DFT results

When Ta5Se4 (space group I4/m) is calculated with CHGNet 0.3.0 (machine-learned potential), the bulk modulus is 57 GPa. We ran r²SCAN+rVV10 on SbBSe (space group No. 166) and found that its bulk modulus is 51 GPa. When Hg2GePbP4 (space group No. 82) is calculated with SevenNet-0 (machine-learned potential), the bulk modulus is 55 GPa. When Ni5Fe (space group No. 12) is calculated with MACE-MPA-0 (machine-learned potential), the bulk modulus is 199 GPa. We ran WC on L12 Cu3Ag and found that its bulk modulus is 156 GPa. When La2Ru2PbSi (space group P4mm) is calculated with PET-OMat-S (machine-learned potential), the bulk modulus is 55 GPa. When Pt4W (space group No. 87) is calculated with EAM (force field), the bulk modulus is 222 GPa. We ran PET-OMat-S (machine-learned potential) on ZrLu3As4 (space group No. 65) and found that its bulk modulus is 89 GPa. We ran MACE-MPA-0 (machine-learned potential) on PtTa4Ti5 (space group No. 123) and found that its bulk modulus is 141 GPa. When CdSnCl6 (space group R-3) is calculated with SevenNet-0+D3(BJ) (machine-learned potential), the bulk modulus is 31 GPa. When Ag3Zr (space group No. 221) (in the VAg3 lattice) is calculated with DFT-PBEsol, the bulk modulus is 189 GPa. We ran PET-MAD-S 1.6 (machine-learned potential) on ordered Mg0.5Cd0.5S0.5Te0.25Se0.25 (space group No. 123) and found that its bulk modulus is 67 GPa. We ran hybrid DFT (HSE06) on Al6Ga2Fe (space group No. 189) and found that its bulk modulus is 83 GPa. When ordered Mo0.5W0.5NbSe4 (space group No. 25) is calculated with rVV10, the bulk modulus is 48 GPa. We ran PET-OMAD-S (machine-learned potential) on Al3In4As4Sb3 (space group No. 160) and found that its bulk modulus is 51 GPa. When TaTiW2 (space group Fm-3m) is calculated with DFT-PBEsol, the bulk modulus is 234 GPa.